Computed values

At the DFT (PBE) level, monoclinic Zr₃CN₂ (No. 12) ([001]–[010] shear strain: +3.6%) shows an avg. NN distance r_NN of 2.285 Å, a shortest bond length from Zr to its first coordination sphere of 2.271 Å and a maximum distance from Zr to its first-shell neighbors of 2.380 Å. According to DFT (PBEsol), a sheet of MoS2 (+1.5% uniaxial strain along a shortest lattice vector) has an avg. NN distance r_NN of 2.387 Å, an out-of-plane distance between the outermost atoms of 3.107 Å, a shortest bond length from Mo to its first coordination sphere of 2.387 Å, a maximum distance from Mo to its first-shell neighbors of 2.399 Å and an in-plane lateral strain of -0.356 %. According to DFT (PBE), WMoN2 (P-3m1) (+3% shear strain between [0001] and [1-100]) has an avg. NN distance r_NN of 2.162 Å, a shortest bond length from Mo to its first coordination sphere of 2.161 Å and a maximum distance from Mo to its first-shell neighbors of 2.210 Å. According to DFT (PBEsol), YSc2GaN4 (C2/m) (on the lattice of YSc2InN4) has an avg. NN distance r_NN of 2.246 Å and an average of the 6 shortest interatomic distances from the Ga site of 2.297 Å. At the DFT (PBE) level, TaNbC2 (P4/mmm) (on the lattice of TaNbN2) shows an avg. NN distance r_NN of 2.206 Å and an average of the 6 shortest interatomic distances from the C site of 2.210 Å. According to DFT (PBE), rhombohedral Hf₂Ti₃CN₄ (No. 160) ([0001]–[11̄00] shear strain: +2.25%) has an avg. NN distance r_NN of 2.161 Å, a shortest bond length from C to its first coordination sphere of 2.151 Å and a maximum distance from C to its first-shell neighbors of 2.239 Å. According to DFT (PBEsol), a freestanding sheet of HfVSe₄ (in-plane ε_xx = ε_yy = +4%) has an avg. NN distance r_NN of 2.561 Å, an out-of-plane distance between the outermost atoms of 3.090 Å, a shortest bond length from Hf to its first coordination sphere of 2.648 Å and a maximum distance from Hf to its first-shell neighbors of 2.660 Å. At the DFT (PBEsol) level, Rh2CdSn (Fm-3m) (on the lattice of Rh2CuSn) shows an avg. NN distance r_NN of 2.660 Å and an average of the 8 shortest interatomic distances from the Cd site of 2.660 Å.